Simulation summary

Within PBEsol, Cu on Ga's site in wurtzite GaN [P63mc] (charge -1, 1 unpaired electron) is found to have a distance between Cu and its nearest N neighbour of 1.98 angstrom, a distance between Cu and its 2nd closest neighboring N atom of 2.01 angstrom and a Cu–N distance (3rd to 4th nearest N atoms) of 2.02 angstrom.